Computed values

compound	symmetry	system	functional	theoretical band gap [eV]	lab value
monoclinic La<sub>2</sub>Ir<sub>5</sub>PtCd	Cm	at 20 GPa	DFT (PBEsol)	0.0	-
monoclinic Cd<sub>4</sub>Sn<sub>2</sub>S<sub>3</sub>Se<sub>3</sub>	Cm	-	DFT (PBEsol)	0.0	-
rhombohedral COS	R3m	at 3 GPa	HISS	6.1	-
cubic TiNiAgAl	F-43m	-	HSE12s	0.0	-
tetragonal Pb<sub>2</sub>GeSiP<sub>4</sub>	I-4	-	HSE06 hybrid DFT	0.4	-
monoclinic C<sub>26</sub>H<sub>12</sub>F<sub>2</sub>N<sub>2</sub>O<sub>4</sub>	P2<sub>1</sub>/c	-	HISS	2.7	-
14H-SiC	P3m1	-	DSH	3.0	SiC (4H, P63mc): band gap 3.25 eV (300 K)
triclinic GaB<sub>4</sub>As<sub>3</sub>PSb	P1	-2% biaxial strain in the (100) plane	BLYP	1.0	-